DFT results

Crystal; Symmetry; Case; Method; Result
CdGeO3 ilmenite; -; -; Boltzmann equation in the hybrid HSE06; "wave-like tunneling fraction of κ_L at 300 K from the Boltzmann transport equation with HSE06 3.95 %; highest-to-lowest directional ratio of lattice thermal conductivity κ_l at 300 K obtained by solving the BTE with HSE06 1.39; κ_L along the lowest-κ direction at 300 K (HSE06, BTE) 6.56 W/(m K); mean relative phonon linewidth at 300 K (HSE06) 1.8 %; average lattice thermal conductivity at 300 K (HSE06) 8.26 W/(m K)"
SrMn2As2; I4/mmm; -; Boltzmann equation in r2SCAN; "relative coherence contribution to the lattice thermal conductivity at 300 K (BTE, r2SCAN) 2.87 %; average relative linewidth ⟨Γ/ω⟩ at 300 K from the r2SCAN phonon Boltzmann equation 1.70 %"
K2S3; Cmc21; (111) surface; r2SCAN+rVV10; E_surf 0.33 J m⁻²
calcium-ferrite-type CaGa2O4; Pnma, no. 62; -; r2SCAN0; E_f -2.49 eV per atom